methyl-functionalized amorphous SiO$_{2}$ (model of SiOCH) with 2.8 Si-CH$_{3}$/nm² and 1.4 OH/nm², reaction O-H* + MoCl5 → O-MoCl4* + HCl at a full inhibitor layer of bis(dimethylamino)dimethylsilane (bound by SiMe2(NMe2)2 + H* → SiC4H12N* + C2H7N; 0.7 per nm²), 1.45 nm² cell by optB88-vdW//r2SCAN+rVV10 (remark: not checked against measurements; its electronic state is in doubt; one patch of a glass that a learned potential made; the adsorbed precursor is ionized, so this holds only at about one per cell; the slab may have a lower form) -> transition-state energy relative to the adsorbed state 2.37 eV